Simulation summary

ordered In$_{0.5}$Ga$_{0.5}$P$_{0.75}$As$_{0.25}$ (space group R3m) by PET-OMAD-S (machine-learned potential) → atomic volume 23.4 A^3/atom
ordered Ge$_{0.125}$Si$_{0.875}$ (space group C2/m) by GFN1-xTB (tight binding) → atomic volume 22.3 A^3/atom
Ge2Sb2S5 (space group P-3m1) by rev-vdW-DF2 → atomic volume 22.4 A^3/atom
NiAl7 (space group P-6m2) by PET-OMat-S (machine-learned potential) → atomic volume 15.5 A^3/atom